{"formula": "Na3LiMo6Se8", "sg": "P1", "xc": "hybrid DFT (HSE06)", "computed band gap [eV]": 1.9}
{"formula": "MgIn2", "sg": "I4/mmm", "xc": "r2SCAN+rVV10", "volume [Å³/atom]": 24}
{"formula": "sodium cuprate(III)", "sg": "C2/m", "xc": "DFT (r2SCAN)", "shear modulus [GPa]": 37, "Young's modulus [GPa]": 96}
{"formula": "W8C7(11-20) surface", "sg": "P-6m2", "xc": "DFT (r2SCAN)", "surface energy [J/m2]": 3.5}
{"formula": "Hg2Ta2O7(211) surface", "sg": "Fd-3m", "xc": "DFT (r2SCAN)", "surface energy [J/m2]": 1.1}
{"formula": "Rb2ZnSiTe2Se2", "sg": "P-421m", "xc": "r2SCAN+rVV10", "energy of formation [eV/atom]": -0.9}
{"formula": "AgPH2S", "sg": "P41", "xc": "DFT (r2SCAN)", "energy of formation [eV/atom]": -0.1}
{"formula": "Hf3SnO8", "sg": "Cmmm", "xc": "hybrid DFT (HSE06)", "computed least direct gap [eV]": 4.62, "computed band gap with spin-orbit coupling [eV]": 4.63}